The reaction BCl2* → BCl* + Cl* (decomposition of an adsorbed fragment; the group's Cl moves to a surface Si atom that is two bonds from its site, and its B atom bonds to a surface Ge atom that is two bonds from its site) at the two atoms of one dimer (Si-BCl2 and Si-Cl) on otherwise bare Si₀.₅Ge₀.₅(001)-2×1 surface, biaxially strained by −2.0% to match the in-plane lattice of Si (2.36 nm² cell) was studied in r2SCAN+rVV10 (remark: not checked against measurements; one random arrangement of the alloy), where its reaction energy (to the product, at the best site found) equals -0.25 eV.

A Zn atom (neighbours O at 1.91, 1.96 and 2.13 Å; H at 1.79 Å; nearest metal Zn at 2.67 Å; 1.79 Å from the defect) at an O vacancy holding one H (charge -1; as H on metal; the missing O was bonded to 1 In and 3 Zn; nearest metals Zn at 1.8 Å, Zn at 2.0 Å, Zn at 2.2 Å, In at 2.7 Å and Zn at 3.0 Å) in amorphous indium zinc oxide with an atomic In:Zn ratio of 1:5 was studied in LAK on r2SCAN geometries (remark: such values missed their lab check; a learned potential made the glass; it may ionize in a larger cell; metals trap two of the electrons, and in HSE06 such forms are almost never as stable as charge +1; includes a lasting rearrangement of the glass), where its quadrupole coupling C_Q of ⁶⁷Zn equals -25.2 MHz and its field-gradient asymmetry η equals 0.37.

Ti substituting for Sc at the coincidence interface of Al3Sc(111) with Ti(0001) (one solute atom per 0.87 nm², matched at 1:4 surface cells, rotated by 0°, Ti strained by -1.6% and -1.6%) was studied in DFT (PBEsol) (remark: not checked against measurements; an idealized interface, with no sites tried inside the Ti), where its segregation energy from a substitutional site in bulk Al3Sc (negative if bound) (most stable site) equals -0.31 eV.

Within PBEsol on rescaled r2SCAN geometries, N migration by the interstitial mechanism in HfB2 [P6/mmm] (remark: not checked against measurements; a lower path may have been missed) is found to have a migration barrier for diffusion within the (001) plane (without zero-point energy) of 1.21 eV and a migration barrier for diffusion within the (001) plane (with zero-point energy from r2SCAN) of 1.19 eV.

Within HSE06 on r2SCAN geometries, a Ga atom (bonded to 4 O; 3.24 Å from the defect) at interstitial H (charge -1; as a hydroxyl; nearest metals Ga at 2.3 Å, Ga at 2.6 Å, Ga at 2.7 Å, Zn at 3.0 Å and Ga at 3.2 Å) in amorphous Ga-Zn oxide (Ga:Zn = 5:1) (remark: such values missed their lab check; a learned potential made the glass; metals trap two of the electrons; includes a lasting rearrangement of the glass) is found to have a quadrupole coupling C_Q of ⁷¹Ga of 21.0 MHz.

The band of the umbrella of CH3 bonded to C (one mode per cell) at the reacting site after the step Ru(EtCp)2 → C14H17Ru* + H* (Ru(EtCp)2 dissociates at a C-H bond of an ethyl's CH3) on bare Ir(111) surface (1.0 nm² cell) was studied in DFT (PBEsol) (remark: such values missed their lab check in r2SCAN+rVV10; the product may have lower forms), where its harmonic wavenumber equals 1324 cm-1.

O interstitial defect in amorphous InGaZnO₄ (at a site where it rests at charge 0 as a peroxide ion, with O bonded to Ga at 2.04 Å, Zn at 2.16 Å, In at 2.27 Å, and O bonded to Ga at 2.06 Å, Ga at 2.15 Å, In at 2.42 Å) was studied in hybrid DFT (HSE06) (remark: a learned potential made the glass; not checked against measurements, and a related check on crystals missed; one site in one model; includes a lasting rearrangement of the glass), where its transition level above valence band (0/-2) equals 1.59 eV.

Within PBEsol on r2SCAN+rVV10 geometries, a free-standing (001) film of 10 cation layers cut from rutile (P42/mnm) TiO2 (2×2 cell, with 4 × (O replaced by 2 F) on each face per 84 Å² cell) (remark: not checked against measurements) is found to have a surface energy (mean of both faces, relative to the crystal and free HF and H2O at 0 K) of -0.2 J/m², an energy change from the bare film (per O replaced by 2 F, taking up HF and giving off H2O, negative if favorable) of -1.944 eV and a magnitude of the difference between its faces' vacuum levels of 0.02 eV.

Within r2SCAN + Kubo-Greenwood on PBEsol geometries, Mo randomly substituted for W in W [Im-3m] (25.0 per 100 lattice sites, atoms at rest, averaged over directions) (remark: the extrapolation to zero broadening is over 20% unsure; spin-orbit coupling, which is left out, would probably raise it) is found to have a residual resistivity of 1.2 μΩ cm and a residual resistivity per defect concentration of 0.048 μΩ cm per % of sites.

Within r2SCAN+rVV10 on rescaled rev-vdW-DF2 geometries, one Rh atom occupying the Al lattice site 2.2 Å below the Al/Rh-terminated (110) face of RhAl (remark: the same calculation in rev-vdW-DF2 missed its lab check on pure metals) is found to have a substitution energy (Rh taken from solid Rh, Al returned to solid Al) of 3.28 eV and a segregation energy (from the like site 4.3 Å deep, negative if this site is favored) of -0.09 eV.

An Au-for-Mo substitution in MoP [P-6m2] (rich limits set by the pure elements or spontaneous vacancies, ignoring other compounds) was studied in DFT (r2SCAN) (remark: not checked against measurements), where its solution energy (Mo-rich, Au from bulk Au) equals 3.67 eV and its solution energy (P-rich, Au from bulk Au) equals 2.26 eV.

Within RPBE//rev-vdW-DF2, the reaction Ru(CH3)Cp(CO)2* → Ru(CH2)Cp(CO)2* + H* on Ru(0001) precovered with 1.9 (Cp) per nm² (1.59 nm² cell) (remark: the reactant is unbound in this method, so this means little) is found to have an activation barrier from the adsorbed reactant of 0.61 eV.